Calculated properties

## subsurface O interstitial in Cu(111), weakest-bound O at 9.9 atoms/nm² (5/cell), most stable site at 2.15–4.3 Å depth, others still adsorbed
rev-vdW-DF2 results
remark: this method missed its lab check on pure metals; the layer reconstructs the surface, and other reconstructions may be lower; a whole plane shifted sideways, so it may depend on the slab's size; metastable, as a structure with a displaced host atom lies lower; reference state: metastable, as a structure with a displaced host atom lies over 1 eV lower
E − E(O on surface): -0.54 eV

## subsurface interstitial O under the Ru(10-10) surface, the most weakly bound atom of an adsorbed layer of 10.1 O atoms/nm² (7 per cell), with the others left on the surface, most stable site 2.15 to 4.3 Å deep
BEEF-vdW on rescaled rev-vdW-DF2 geometries results
remark: the same calculation in rev-vdW-DF2 missed its lab check on pure metals; metastable, as a structure with another adatom moved lies lower
E − E(O on surface): 3.01 eV

## O absorbed interstitially below the stepped Rh(211) surface, least strongly bound atom of the O adlayer (5.6 nm⁻², 4 per cell), lowest-energy site at a depth of up to 2.15 Å, other adatoms remaining on the surface
rev-vdW-DF2 results
remark: this method missed its lab check on pure metals
E − E(O on surface): 1.99 eV